Calculated properties

| compound | system | functional | remark | common logarithm of the reaction probability per surface collision from the gas phase at 300 °C, layer blocking not included |
|---|---|---|---|---|
| HCOOH* → CHOH* + O* on acac-precovered Mo(321) (1.8 acac/nm²) | 1.67 nm² cell, acac: acetylacetonate | harmonic transition-state theory on rev-vdW-DF2 | this method missed its lab check on clean surfaces' barriers; the layer has a lower arrangement that the search missed; any barrier to entering the layer is left out | 0.0 |
| CH3OH(ads) → CH2OH(ads) + H(ads) on chd-precovered (1.9 nm⁻²) Ru(0001) | 1.59 nm² cell, chd: 1,3-cyclohexadiene | harmonic transition-state theory on r2SCAN+rVV10//rev-vdW-DF2 | the same calculation in rev-vdW-DF2 missed its lab check on clean surfaces' barriers; any barrier to entering the layer is left out | -4.7 |
| HCOOH* → COOH* + H* on acac-precovered Rh(111) (1.3 acac/nm²) | 1.57 nm² cell, acac: acetylacetonate | harmonic transition-state theory on optB88-vdW//rev-vdW-DF2 | the same calculation in rev-vdW-DF2 missed its lab check on clean surfaces' barriers; any barrier to entering the layer is left out | -0.9 |